Calculated properties

Tl2FeIrO6 (R-3, no. 148)
functional: r²SCAN+U
formation energy per atom: -1.0 eV per atom

Cu5Mn2O2(PO4)4 (C2)
functional: r²SCAN+U
formation energy per atom: -1.9 eV per atom

Rb2TiCl4 (I4/mmm, no. 139)
functional: r²SCAN+U+rVV10
formation energy per atom: -2.1 eV per atom
lab value: Rb2TiCl4 (phase not stated): formation enthalpy = -353.5 kcal/mol

EuAu2 (Imma, no. 74)
functional: DFT-r2SCAN
formation energy per atom: -0.8 eV per atom

Ba2RhPtIn6 (Immm, no. 71)
functional: DFT-r2SCAN
formation energy per atom: -0.5 eV per atom

Ba3Fe2InO9 (P-3m1)
functional: r²SCAN+U
formation energy per atom: -2.2 eV per atom

PaCo2Ni (P4/mmm)
functional: DFT-r2SCAN
formation energy per atom: -0.2 eV per atom

MoPt9Sn2 (P4/mmm, no. 123)
functional: DFT-r2SCAN
formation energy per atom: -0.3 eV per atom

Ti3Rh5 (Cmmm, no. 65)
functional: DFT-r2SCAN
formation energy per atom: -0.8 eV per atom

CsRu(SO4)2 (R-3, no. 148)
functional: DFT-r2SCAN
formation energy per atom: -1.5 eV per atom

MgZr4Te8 (C2/m, no. 12)
functional: r²SCAN+rVV10
formation energy per atom: -1.1 eV per atom

CaSe2 (I4/mcm, no. 140)
functional: DFT-r2SCAN
formation energy per atom: -1.5 eV per atom

CsAc2AgS4 (Cmcm, no. 63)
functional: r²SCAN+rVV10
formation energy per atom: -1.9 eV per atom

Ca2NbPt4Ge3 (P-4m2, no. 115)
functional: DFT-r2SCAN
formation energy per atom: -0.8 eV per atom

Cs3CaCe2S6 (C2/m)
functional: r²SCAN+rVV10
formation energy per atom: -2.1 eV per atom

CeMn2B6 (Immm, no. 71)
functional: DFT-r2SCAN
formation energy per atom: -0.6 eV per atom

Sr2Ag2Zn3 (C2/m, no. 12)
functional: DFT-r2SCAN
formation energy per atom: -0.2 eV per atom

MgFeTeO6 (P312, no. 149)
functional: r²SCAN+U
formation energy per atom: -1.6 eV per atom

HfTaCr4 (F-43m, no. 216)
functional: DFT-r2SCAN
formation energy per atom: 0.1 eV per atom

RbCuZrTe2S (Cmcm)
functional: r²SCAN+rVV10
formation energy per atom: -1.1 eV per atom

Cr4PuS8 (R-3m, no. 166)
functional: DFT-r2SCAN
formation energy per atom: -1.2 eV per atom

Ti4C2P (Cmcm, no. 63)
functional: DFT-r2SCAN
formation energy per atom: -1.1 eV per atom

Er3Au3Sb4 (I-43d, no. 220)
functional: DFT-r2SCAN
formation energy per atom: -0.9 eV per atom

La3RhSn3 (C2/m)
functional: DFT-r2SCAN
formation energy per atom: -0.9 eV per atom

HfRhPtGa (I-4m2, no. 119)
functional: DFT-r2SCAN
formation energy per atom: -1.0 eV per atom

Y11Mg9Ag4 (Cmmm, no. 65)
functional: DFT-r2SCAN
formation energy per atom: -0.2 eV per atom

Zr4NiSi (P4/mcc, no. 124)
functional: DFT-r2SCAN
formation energy per atom: -0.5 eV per atom

CoPtGe2 (P2_1/m, no. 11)
functional: DFT-r2SCAN
formation energy per atom: -0.3 eV per atom

Pd7Ge (Fm-3m, no. 225)
functional: DFT-r2SCAN
formation energy per atom: -0.2 eV per atom

La6AlTe5 (C2/m)
functional: r²SCAN+rVV10
formation energy per atom: -1.6 eV per atom

Ca8Ga3 (P-1)
functional: DFT-r2SCAN
formation energy per atom: -0.3 eV per atom

Pd9Cu2Ag (P4/mmm, no. 123)
functional: DFT-r2SCAN
formation energy per atom: 0.0 eV per atom